Calculated properties

When the reaction P-O + NH3 → P-NH2 + H-O of one molecule with one P-O bond in amorphous phosphosilicate with a 1:8 phosphorus-to-silicon atom ratio (represented by Si<sub>32</sub>P<sub>4</sub>O<sub>74</sub>) (molecule alongside, prior to cleavage of one 1.58 Å bond chosen for its low-lying saddle point, between the attacked P (bonded to 4 O) and the leaving O (bonded to 2 P, angle at O 132°)) is calculated with r2SCAN+rVV10 (remark: the glass is a bond-switching model; other bonds change too), the r(P_attacked–O_leaving) is 1.58 Å, the internuclear distance r between the attacked phosphorus and the nitrogen of the attacking molecule is 3.60 Å, the interatomic distance between the reacting molecule's N and the migrating H is 1.03 Å and the distance between the leaving O and the transferred H is 4.43 Å.